First-principles data

hexagonal ZrZnIn (space group P6_3/mmc, hexagonal)
functional: DFT (PBEsol)
remark: without LO-TO splitting
highest Γ-point phonon frequency: 199 cm-1

SrGeF6 (space group R-3m)
functional: hybrid DFT (HSE06)
remark: without LO-TO splitting
highest Γ-point phonon frequency: 642 cm-1

orthorhombic ZrGe (space group Cmcm, orthorhombic)
functional: MACE-MPA-0 (machine-learned potential)
remark: without LO-TO splitting
highest Γ-point phonon frequency: 243 cm-1

Rh2Cu3 (space group R-3m)
functional: PET-MAD-S 1.6 (machine-learned potential)
remark: without LO-TO splitting
highest Γ-point phonon frequency: 238 cm-1

alpha-oxygen (O), at 4.5 GPa
functional: BLYP+D3
remark: without LO-TO splitting
highest Γ-point phonon frequency: 1490 cm-1

Li2MgHgAs2 (space group P-4m2)
functional: SOGGA
remark: without LO-TO splitting
highest Γ-point phonon frequency: 368 cm-1

monoclinic Ca2SiO4 (space group C2/c, monoclinic)
functional: DFT (r2SCAN)
remark: without LO-TO splitting
highest Γ-point phonon frequency: 958 cm-1

Hg3ZnS4 (space group R3m)
functional: SevenNet-0 (machine-learned potential)
remark: without LO-TO splitting
highest Γ-point phonon frequency: 287 cm-1